Calculations on Ta2Ga5 (space group P4/mbm) with r2SCAN yield an ε″ (interband, 0.5 eV) of 46, an ε″ (interband, 0.75 eV) of 45, an ε″ (interband, 1 eV) of 41, an ε″ (interband, 1.25 eV) of 32, an ε″ (interband, 1.5 eV) of 34 and an ε″ (interband, 2 eV) of 23.